DFT results

Formula & Symmetry & Functional & Energy of formation [eV/atom] \\
\hline
WIr5Pd2 & Fmmm & MACE-MPA-0 (machine-learned potential) & -0.07 \\
YNiSn2 & Cmcm & r2SCAN & -0.56 \\
LaNiIn & P-62m & vdW-DF2 & -0.49 \\
Cd7STe6 & R3m & r2SCAN & -0.57 \\
VCo3Se6 & R-3 & PBEsol & -0.46 \\
BeZn2SeTe2 & P3m1 & HSE06 & -0.65 \\
Sn5S4Se6 & C2/m & r2SCAN+D3(BJ) & -0.49 \\
SrPdSe & I4_1md & PET-OMat-S (machine-learned potential) & -1.20 \\